Calculated properties

Crystal & Space group & Case & Method & Strain energy [meV per atom] & Uniaxial stress σ (positive in tension) [GPa] \\
\hline
ilmenite-type sodium niobate & R-3, no. 148 & uniaxial [11-20] strain of +1% & PET-OMat-S (machine-learned potential) & 0.550 & 1.336 \\